DFT results

| formula | symmetry | system | theory | remark | result |
|---|---|---|---|---|---|
| gas-phase reaction InCl2(NHiPr) → InCl2 + NHiPr | - | - | ωB97M(2)//PBE0-D3(BJ) | not checked against measurements | bond dissociation enthalpy at 298 K 272.8 kJ/mol |
| Ni(CO)4 adsorbed on (110)-oriented, Al/Ni-terminated NiAl after prior adsorption of 5.3 CH3 per nm² | - | lateral cell area: 0.94 nm² | RPBE//rev-vdW-DF2 | the same calculation in rev-vdW-DF2 missed its lab check on clean surfaces; the layer rearranges into a lower form than its reference; it binds differently on the clean surface | change in adsorption energy from the clean surface (positive if weaker) -0.40 eV |
| SiMe3(OMe) adsorbed on bare α-Al2O3(0001) | - | coverage 0.73 per nm², intact | ωB97M-V//r2SCAN+rVV10 | not checked against measurements; at best metastable, as a reacted form is lower in r2SCAN+rVV10 | adsorption energy (negative if bound) -2.05 eV |
| tetragonal calcium silver germanide CaAg2Ge2 | I4/mmm | single-crystalline, specularity parameter p = 0, average over crystal orientations | PBEsol + a Boltzmann size-effect model | not checked against measurements; its bulk resistivity comes from a calculation that missed its lab check | thin-film resistivity at 295 K (5 nm thick) 25.9 μΩ cm; thin-film resistivity at 295 K (10 nm thick) 18.9 μΩ cm; thin-film resistivity at 295 K (20 nm thick) 15.0 μΩ cm; thin-film resistivity at 295 K (50 nm thick) 12.6 μΩ cm |
| reaction H2SO4 + Si(OH)(OSiH3)3 → Si(OH)(OSiH3)2(OS(O)2(OH)) + SiH3(OH) in aqueous solution | - | 1 M undissociated species in pure water, implicit solvent only | LC-ωPBE-D3(BJ)/SMD//B3LYP-D4 | checked against only a few measurements | Gibbs energy of reaction at 25 °C 21.5 kJ/mol |
| Σ31 (7-32)[11-2] symmetric tilt grain boundary in fcc Al | - | - | r2SCAN | not checked against measurements | work of separation to the crystal's plain, relaxed faces 1.67 J/m²; work of cleaving the perfect crystal on the boundary's planes 2.24 J/m² |
| a-InGaZnO (In:Ga:Zn = 2:1:3) | - | Zn atom (bonded to 4 O; 2.38 Å from the defect) at interstitial H (charge +1; as a hydroxyl; nearest metals Zn at 2.3 Å, Zn at 2.4 Å, Ga at 2.5 Å, In at 2.9 Å and In at 2.9 Å) | r2SCAN | not checked against measurements; a learned potential made the glass; without the cell's charged background, about 0.2 eV higher per unit of positive charge; with the core hole its sign may differ | initial-state Zn 1s binding-energy shift (relative to its element's mean in the defect-free film) -0.05 eV; initial-state Zn 1s binding-energy shift (relative to the same atom without the defect) 0.01 eV |
| MoOI3(a) → MoI3(a) + O(a) on the Si-terminated (110) face of Mo3Si | - | - | r2SCAN+rVV10//rev-vdW-DF2 | the same calculation in rev-vdW-DF2 missed its lab check | activation barrier from the adsorbed reactant 0.82 eV |
| amorphous SiO2 film surface with an areal OH density of 4.1/nm² | - | reaction O-[C5H13O2Si]* + Ru(EtCp)(dmpd) → O-Ru(EtCp)* + [C5H13O2Si]dmpd (Ru(EtCp)(dmpd) = (2,4-dimethylpentadienyl)(ethylcyclopentadienyl)ruthenium) at a full inhibitor layer of trimethoxy(propyl)silane (bound by Si(nPr)(OMe)3 + H* → SiC5H13O2* + CH4O; 2.8 per nm²), less one molecule per cell,, slab cell with a surface area of 1.45 nm² | ωB97M-V//r2SCAN+rVV10 | not checked against measurements; one patch of a glass that a learned potential made; the separated products may be too high; the slab has a lower form | reaction energy (from the separated reactants to the separated products) 2.76 eV |
| reaction CHCHCHC* + O* → CCHCHC* + OH* on the Ni(111) surface | - | - | rev-vdW-DF2 | not checked against measurements | reaction energy (each species adsorbed separately) 0.15 eV |
| gas-phase dissociation IrCp(NMe3)⁺ (rearranged) → Ir(NMe3)⁺ (rearranged) + Cp | - | - | ωB97M-V//ωB97X-D3(BJ) | not checked against measurements | dissociation energy at 0 K 4.13 eV |
| methyl-terminated OSG (SiCOH) with Me/Si ≈ 0.67 (Si27C18O45H54 cell) | - | one N2 molecule | transition-state theory on rev-vdW-DF2 on r2SCAN+rVV10 geometries | not checked against measurements; the glass is a bond-switching model; uncertain by an order of magnitude or more; a real film may be far more permeable; in some cells the top is approximate, as no saddle converged, or the gas only turns or shifts at the saddle, or what the saddle joins is unconfirmed, or one of the path's saddles is unconfirmed, so the barrier may be too low | log10 of the permeability in mol/(m s Pa) (dilute gas, 25 °C, median over 5 cells) -19.4; log10 of the permeability in mol/(m s Pa) (dilute gas, 200 °C, median over 5 cells) -17.5; log10 of the permeability in mol/(m s Pa) (dilute gas, 400 °C, median over 5 cells) -16.4 |
| a-InGaZnO (In:Ga:Zn = 3:1:1) | - | In atom (bonded to 5 O at 2.06 to 2.18 Å), sample 1, generated by quenching, no defect introduced | r2SCAN with semicore states | such values missed their lab check, which had only other elements; a learned potential made the glass | quadrupole coupling C_Q of ¹¹⁵In -230 MHz |
| Si(nPr)(OMe)3 adsorbed on Si(100)-(2×1), with one Cl on each dimer atom | - | coverage 0.42 per nm², intact | r2SCAN+rVV10 | - | deformation energy of the surface 0.01 eV; deformation energy of the adsorbate 0.02 eV; interaction energy of the deformed adsorbate and surface -0.52 eV; nonlocal dispersion term of the adsorption energy -0.36 eV |
| gaseous GeHMe3⁺ | - | doublet, cation of: trimethylgermane | ωB97X-D3(BJ) | - | Ge-H distance (center to ligand) 1.531 Å; shortest Ge-C distance (center to ligand) 1.916 Å; longest Ge-C distance (center to ligand) 2.335 Å; smallest C-Ge-C angle 99 degrees; largest C-Ge-C angle 120 degrees; smallest C-Ge-H angle 94 degrees |
| CO⁺ + Co(SiH3)(CO) + 2e⁻ fragmentation channel of gas-phase Co(SiH3)(CO)2 under electron impact | - | - | CCSD(T)//ωB97X-D3(BJ) | not checked against measurements; a ground state's spin is unsure | thermochemical threshold energy at 0 K 14.98 eV |
| [NbO(HPO4)(OH)2(H2O)]- in aqueous media | - | distorted octahedral, singlet, ligand bound by 2 phosphoryl O, protonated at phosphoryl O; ligand, in any protonation state: phosphate | ωB97M-V/SMD//B3LYP-D4 with no outer waters | - | intrinsic atomic orbital charge on Nb 1.79 e; intrinsic atomic orbital charge on the HPO4 ligand -1.32 e; intrinsic atomic orbital charge on the oxo ligand -0.70 e; mean intrinsic atomic orbital charge per hydroxide ligand -0.42 e; intrinsic atomic orbital charge on the water ligand 0.08 e; intrinsic atomic orbital charge on the most positive H 0.436 e |
| gas-phase dissociative ionization e⁻ + TeMe(SiH3) → TeMe + SiH3⁺ + 2 e⁻ | - | - | PBE0-D3(BJ)//ωB97X-D3(BJ) | not checked against measurements | thermochemical threshold energy at 0 K 10.80 eV |
| melt-quenched amorphous InGaZnO4 (quench rate 270 K/ps) | - | Zn atom (bonded to 4 O at 1.92 to 2.12 Å), sample 5, generated by quenching, no defect introduced | LAK on r2SCAN geometries | such values missed their lab check; a learned potential made the glass | quadrupole coupling C_Q of ⁶⁷Zn 25.3 MHz |
| adlayer of MeCp on Al/Sc-terminated Al3Sc(111) | - | lateral cell area: 1.16 nm² | optB88-vdW//rev-vdW-DF2 | not checked against measurements | mean formation energy per adsorbate (0.9 per nm², against CH4(g) and H2(g)) 4.81 eV; mean formation energy per adsorbate (1.7 per nm², against CH4(g) and H2(g)) 4.87 eV; mean formation energy per adsorbate (2.6 per nm², against CH4(g) and H2(g)) 4.99 eV |
| gas-phase reaction SnCl3(NHEt) → SnCl3(NH2) + C2H4 | - | - | ωB97M-V//PBE0-D3(BJ) | not checked against measurements | reaction enthalpy at 298 K 69.3 kJ/mol; Gibbs energy of reaction at 298 K and 1 bar 19 kJ/mol; Gibbs energy of reaction at 500 K and 1 bar -16 kJ/mol; Gibbs energy of reaction at 700 K and 1 bar -52 kJ/mol |
| orthorhombic sodium copper sulfide Na3Cu4S4 | Pbam | r²SCAN geometry, c < a < b setting | HSE06 | - | ballistic conductance per area (across the (111) plane) 0.266 ×10¹⁵ S/m² |
| interstitial H near the interface of Si4O5N2 on Si(001) | - | 0.1 Å into the Si from interface 1, bonded to 1 N at charge +1, bonded to 1 Si at charge -1 | r2SCAN | one site in one model; the same calculation in HSE06 missed its lab check | effective correlation energy U (charge 0) -0.81 eV |
| an isolated pair of neutral Na and Co atoms | - | lowest electronic state found, head-on collision, by centre-of-mass energy | scalar-relativistic r2SCAN | not checked against measurements | distance of closest approach (at 300 eV) 0.617 Å; distance of closest approach (at 1000 eV) 0.4175 Å; distance of closest approach (at 3000 eV) 0.2737 Å |
| gaseous As(OEt) | - | name: ethoxoarsenic | ωB97M-V without VV10//ωB97X-D3(BJ) | - | dipole moment 1.25 D |
| gaseous HfF4(SMe2) | - | name: (dimethyl sulfide)tetrafluorohafnium | ωB97X-D3(BJ) | - | Hf-F distance (center to ligand) 1.926 Å; Hf-S distance 2.761 Å; smallest F-Hf-F angle 100 degrees; largest F-Hf-F angle 121 degrees; smallest F-Hf-S angle 79 degrees; largest F-Hf-S angle 178 degrees |
| gas-phase dissociative ionization e⁻ + Zr(iPr)Cl3 → Zr(iPr)Cl2 + Cl⁺ + 2 e⁻ | - | - | B2GP-PLYP-D3(BJ)//ωB97X-D3(BJ) | not checked against measurements | thermochemical threshold energy at 0 K 18.02 eV |
| gas-phase reaction MoHCl4 → MoCl3 + HCl | - | - | ωB97M(2)//PBE0-D3(BJ) | not checked against measurements; the products need a change of spin | activation enthalpy at 298 K (one step) 100.8 kJ/mol |
| tetragonal Hf1 O4 Si1 | I41/amd | oxygen divacancy, charge state +1, total spin 1/2, approximate point group C2v | PBEsol on HSE06 geometries | - | net spin on all the Hf atoms 0.33 electrons; net spin on all the O atoms 0.30 electrons; net spin on all the Si atoms 0.38 electrons |
| ion-pair production in the gas phase (e + Ir(C2H4)2 → C2H4⁺ + Ir(C2H4)⁻ + e) | - | - | r2SCAN-D4//ωB97X-D3(BJ) | not checked against measurements; a ground state's spin is unsure | thermochemical threshold energy at 0 K 11.87 eV |
| cubic nickel silicide NiSi2 | Fm-3m | freestanding 2.18 nm thick membrane with (111) surface orientation, made, 21-atomic-layer slab, both surfaces Si-terminated, unrelaxed spacing of 0.78 Å to the subsurface Ni layer, T = 300 K, transport along [10-1] | RPBE on rescaled r2SCAN geometries | not checked against measurements | ballistic conductance per width 14.7 G₀/nm; ballistic conductance per cross-sectional area 0.516 ×10¹⁵ S/m²; ratio to the bulk's ballistic conductance per area 0.866; ratio to the bulk's conductivity (at the same constant relaxation time) 0.679 |
| gas-phase reaction GeH3(iPr) → GeH2 + C3H8 | - | - | r2SCAN-D4//PBE0-D3(BJ) | not checked against measurements | reaction enthalpy at 298 K 144.5 kJ/mol |